Compound & Symmetry & Case & Method & Remark & Result \\
\hline
monoclinic Al7BN8 & Cm & P(N) center, chemically ordered alloy, host site 2a with 1 B/3 Al coordination, d_avg = 1.83 Å & DD-RSH-CAM & - & (4+/2+) thermodynamic transition level above the valence band edge 1.66 eV; (4+/2+) thermodynamic transition level below the conduction band edge 4.24 eV; (2+/0) thermodynamic transition level above the valence band edge 1.93 eV; (2+/0) thermodynamic transition level below the conduction band edge 3.97 eV \\
conversion of adsorbed Al(C2H5)3 and adsorbed RuCl2(CO)3 into adsorbed Al(C2H5)3Cl and adsorbed RuCl(CO)3 on Al/Ru-terminated RuAl(110) & - & - & r2SCAN+rVV10//rev-vdW-DF2 & the same calculation in rev-vdW-DF2 missed its lab check; the barrier may be too low, as DFT didn't follow the whole path; the slab's lower magnetic state isn't used & E_act vs. separately adsorbed reactants 1.23 eV \\
zinc-blende InP & F-43m & O on P's site next to Si on In's site, charge 0, Cs symmetry, atom: the defect's O, with 1 Si and 1 In as neighbours & r2SCAN & - & Si–O–In bond angle 144 degrees \\
silicon-containing Σ = 13 (431)[-111] symmetrical tilt boundary in body-centred cubic W & - & GB solute coverage = 0.98 atoms nm⁻² & r2SCAN & this method missed its lab check & E_seg at the most stable site (reference: most stable site in bulk W, negative = bound) -1.21 eV \\
OH-terminated α-cristobalite SiO2(101) with 4.9 single Si-OH groups per nm² & - & band of the bend of OH bonded to Hf and Si (mixed with the bend of OH bonded to Si; one mode per cell) at the reacting site after the step Hf-O-H* + AlMe3 → Hf-O-AlMe2* + CH4 (earlier: HfCl4 binds at O-H and loses Cl as HCl, then H2O replaces the grafted group's Cl with OH, releasing HCl (three times)), 1.6 nm² per periodic cell & PBEsol & not checked against measurements; the product may have lower forms & infrared band strength per cell for out-of-plane polarisation 110 km/mol \\
neutral In–P bond hydrolysis in In(OH)2(H2O)–PH2 (InP cluster model) in water & - & extra explicit H2O: 3, medium: pure water, reaction: hydrolysis & ωB97M-V/SMD//B3LYP-D4 & this method missed its lab check; no saddle was found, so a constrained structure stands in for it; includes the metal's uptake of water; the metal may hold too few waters & ΔE(TS2, In–P cleavage) relative to separated reactants -6.3 kJ mol⁻¹ \\
Si3N4 on the polar faces of GaN & - & N atom (bonded to 1 H at 1.02 Å and 2 Si at 1.69 to 1.72 Å; 2.8 Å from the defect's centre; 2.8 Å into the amorphous Si3N4 from the interface at the Ga face (0001) of GaN) at an N dangling bond (backed by two Si and one Ga) (charge -1; 1.1 Å into the amorphous Si3N4 from the interface at the Ga face (0001) of GaN) in a stack & HSE06 ΔSCF & atoms' shifts narrowly missed their lab check; one small model of the interface & XPS binding-energy shift of N 1s from the same atom's defect-free value -0.82 eV \\
initially bare TiO2-terminated tetragonal SrTiO3(001) surface with 2 Cl in place of each of 7.4 O per nm² & - & reaction O(surface) + 2 HCl(g) → 2 Cl(surface) + H2O(g), 1.21 nm² slab cell & (RPA+rSE)@PBEsol//r2SCAN+rVV10 & not checked against measurements; a rebuilt layer, which a real surface needn't reach; rSE may overbind here & coverage-averaged reaction energy, 0 → this coverage -0.84 eV \\
2×1-reconstructed Si(100) with each dimer atom terminated by one H & - & reaction Si-H* + Cu(acac)2 → Si-Cu(acac)* + Hacac (ligand exchange on a hydrogen-ended surface), in-plane supercell area 1.18 nm² & r2SCAN+rVV10 & crowded by its periodic images & zero-point correction to E_a from the adsorbed state -0.08 eV; ZPE correction to the transition state energy, referenced to the separated reactants -0.09 eV \\
monoclinic HfO2 & - & Sn(Hf)-O(i), charge -1, spin 1/2, about C1 symmetry, nucleus: Hf with 8 O at 2.05 to 2.33 Å, 2.18 Å from the atom with the most spin & r2SCAN on HSE06 geometries & this charge is never the stable one & N↑ − N↓ in the atom's Voronoi cell -0.011 electrons \\
amorphous In-Zn-O with In:Zn = 2:1 & - & O atom (bonded to 4 In; 2.59 Å from the defect) at an O vacancy with one H 4.4 Å away (charge -1; as H on metal; the missing O was bonded to 2 In and 2 Zn; the metals nearest to the vacant site are In at 1.8 Å, In at 2.0 Å, Zn at 2.2 Å, Zn at 3.2 Å and In at 3.5 Å) & LAK on r2SCAN geometries & such values missed their lab check; a learned potential made the glass; the structure isn't a minimum in HSE06; it may ionize in a larger cell; metals trap two of the electrons, and in HSE06 such forms are almost never as stable as charge +1 & nuclear quadrupole coupling constant C_Q of ¹⁷O -1.20 MHz \\
(2×1) reconstruction of clean Ge(001) & - & band of the scissor of BH2 bonded to two Ge (one mode per cell) at the reacting site after the step BH3(g) → BH2* + H* (at the two atoms of one dimer (bare Ge and bare Ge)), 2.6 nm² per periodic cell & PBEsol & other bonds also changed, which the equation doesn't show; the product may have lower forms & harmonic frequency 1007 cm^-1 \\
one Cs atom on free-standing single-layer 1T-PtSe2 with one Pt atom removed & - & - & HSE06+rVV10 on r2SCAN+rVV10 geometries & the same calculation in r2SCAN+rVV10 missed its lab check & saddle-point energy for passing through, measured from the free-atom limit -0.68 eV; energy relative to an adatom on the pristine sheet at the transition state for passing through 1.46 eV \\
the gas-phase ligand exchange NbI5 + BCl3 → NbClI4 + BCl2I & - & - & PBE0-D3(BJ)//ωB97X-D3(BJ) & not checked against measurements & 298 K reaction enthalpy 21.3 kJ mol⁻¹ \\
gaseous YH(OEt)2 & - & name: diethoxohydridoyttrium & G0W0@ωB97X-D3(BJ)//ωB97X-D3(BJ) & not checked against measurements & binding energy of occupied level 13 counted down from the HOMO, degenerate levels counted once 32.7 eV \\
ordered Hf0.5Zr0.5O2 & Pc & W(Hf) center, polar orthorhombic phase, Hf and Zr in alternate (001) planes, charge -2, spin 1, about C1 symmetry, nucleus: W with 6 O at 2.07 to 2.28 Å and 1 Zr at 2.87 Å, part of the defect and with the most spin & PBEsol on HSE06 geometries & transition-metal guests' couplings missed their lab check; this charge is never the stable one; the orbital term is left out, and may be large; the isotropic part lacks core polarization & ¹⁸³W anisotropic HFCC (A∥ − A_iso)/2 6.97 MHz \\
reaction of GeHI3 with HI to form GeI4 and H2 in the gas phase & - & - & CCSD(T)//ωB97X-D3(BJ) & - & 298 K reaction enthalpy -64.1 kJ mol⁻¹ \\
IrF6 adsorbed on Si-terminated IrSi(011) (axes b < a < c) carrying 7.6 preadsorbed Cl per nm² & - & slab cell with a surface area of 1.57 nm² & rev-vdW-DF2 & this method missed its lab check on clean surfaces; it may split as it lands & adsorption energy relative to that on the clean surface (positive = destabilized) 1.98 eV \\
amorphous In-Ga-O with In:Ga = 1:5 & - & H atom (of a hydroxyl; nearest O at 0.968 and 2.07 Å; its O has Ga at 1.92 Å (which has 5 O), In at 2.12 Å (5 O)) at an O vacancy holding two H (charge +2; as one H on metal and a hydroxyl; the missing O was bonded to 3 Ga; nearest metals Ga at 1.9 Å, Ga at 1.9 Å, Ga at 3.1 Å, Ga at 3.8 Å and Ga at 3.9 Å) & r2SCAN & such values missed their lab check, which had only other elements; a learned potential made the glass & C_Q (e²qQ/h) of ²H 0.289 MHz; EFG asymmetry parameter η 0.04 \\
proton-transfer transition state of the gas-phase ligand exchange MoBr4 + HN(CH3)2 → Mo(N(CH3)2)Br3 + HBr & - & triplet pathway & ωB97X-D3(BJ) & - & r(H–Br) for the bond being formed 1.65 Å; Mayer bond order of the developing hydrogen–bromine bond 0.68 \\
CH3CH(CH3)NCCH3 adsorbed on Al/Cu-terminated θ-CuAl2(101) & - & - & rev-vdW-DF2 & - & net Bader charge of the adsorbate -1.04 e; adsorption-induced work function change at a coverage of one adsorbate per 1.41 nm² -0.72 eV; highest unscaled harmonic adsorbate frequency ω_max 3014 cm^-1 \\
MgO & - & Au interstitial migration, path: the lowest for long-range travel, charge -1 & HSE06 & not checked against measurements & migration barrier E_m 0.99 eV \\
β-Si3N4(0001) with 6.0 NH2 and 6.0 NH per nm² & - & band of the antisymmetric Hf-N stretch of NH2 bonded to Hf (2 modes per cell) at the reacting site before the step N-H* + N-Hf(NH2)3* → (N)2Hf(NH2)2* + NH3 (earlier: HfCl4 binds at N-H and loses Cl as HCl, then NH3 replaces the grafted group's Cl with NH2, releasing HCl (three times)), 1.5 nm² cell & PBEsol & such values missed their lab check in r2SCAN+rVV10; less sure, as it couples to atoms that were held & intensity-weighted band center in the harmonic approximation 511 cm^-1 \\
WF6 adsorbed on AlN(10-10), with one F on each top Al and one H on each top N & - & intact molecule, surface coverage 1.08 nm^-2 & r2SCAN+rVV10 & not checked against measurements & binding energy to the surface (negative if bound) -0.48 eV \\